First-principles data

Calculations on rhombohedral Be3CdZn3Te7 in R3m, #160 with PET-OMAD-S (machine-learned potential) yield a mean lattice thermal conductivity at 300 K of 7.448 W/(m K), a lattice thermal conductivity across the c axis at 300 K of 8.701 W/(m K), a lattice thermal conductivity along the c axis at 300 K of 4.941 W/(m K) and a mean lattice thermal conductivity at 300 K with a single isotope of each element of 7.867 W/(m K). Calculations on cubic antiperovskite Mg3NSb (under an applied pressure of 4 GPa) with PET-OMat-S (machine-learned potential) yield a mean lattice thermal conductivity at 300 K of 8.626 W/(m K) and a mean lattice thermal conductivity at 300 K with a single isotope of each element of 8.880 W/(m K). With r2SCAN, we obtain for half-Heusler LiMgAs a mean lattice thermal conductivity at 300 K of 11.13 W/(m K) and a mean lattice thermal conductivity at 300 K with a single isotope of each element of 11.40 W/(m K). With PBEsol, we obtain for monoclinic InGaBAs3 in Cm, #8 (remark: doubtful) a mean lattice thermal conductivity at 300 K of 18.24 W/(m K) and a mean lattice thermal conductivity at 300 K with a single isotope of each element of 18.45 W/(m K). Calculations on CuAu-ordered CuAlS2 (under an applied pressure of 6 GPa) with r2SCAN yield a mean lattice thermal conductivity at 300 K of 13.02 W/(m K), a lattice thermal conductivity across the c axis at 300 K of 14.15 W/(m K), a lattice thermal conductivity along the c axis at 300 K of 10.76 W/(m K) and a mean lattice thermal conductivity at 300 K with a single isotope of each element of 13.16 W/(m K). With PET-MAD-S 1.6 (machine-learned potential), we obtain for tetragonal MgCdTe2 in P-4m2, #115 (under an applied pressure of 1.5 GPa) a mean lattice thermal conductivity at 300 K of 5.333 W/(m K), a lattice thermal conductivity across the c axis at 300 K of 5.416 W/(m K), a lattice thermal conductivity along the c axis at 300 K of 5.169 W/(m K) and a mean lattice thermal conductivity at 300 K with a single isotope of each element of 5.445 W/(m K). Calculations on B3 BeTe with PET-MAD-S 1.6 (machine-learned potential) yield a mean lattice thermal conductivity at 300 K of 74.74 W/(m K) and a mean lattice thermal conductivity at 300 K with a single isotope of each element of 124.2 W/(m K). Calculations on rhombohedral BeZnTe2 in R3m, #160 (+3% equibiaxial strain in (0001)) with PET-OMAD-S (machine-learned potential) yield a mean lattice thermal conductivity at 300 K of 18.58 W/(m K), a lattice thermal conductivity across the c axis at 300 K of 19.13 W/(m K), a lattice thermal conductivity along the c axis at 300 K of 17.47 W/(m K) and a mean lattice thermal conductivity at 300 K with a single isotope of each element of 19.95 W/(m K).